Calculated properties

compound  space group  expt.  functional  remark  static dielectric constant
LiYPdSi  No. 216  -  GGA-PBEsol  doubtful  26
Fr2S3  Cmc21  -  GGA-PBEsol  -  8
lanthanum yttrium oxide (LaYO3)  No. 10  LaYO3 (Pnma): static permittivity 29 (film, La2O3 and Y2O3 combined 1:1)  GGA-PBEsol  -  36
calcium hexafluorotitanate (CaTiF6)  No. 225  -  GGA-PBEsol  -  6
SnPbSi2O8  No. 65  -  GGA-PBEsol  doubtful  16
gallium orthoarsenate (GaAsO4)  No. 141  -  GGA-PBEsol  -  54
KBrF  No. 139  -  r²SCAN  -  8
Ba3Sc4O9  R-3  -  GGA-PBEsol  -  30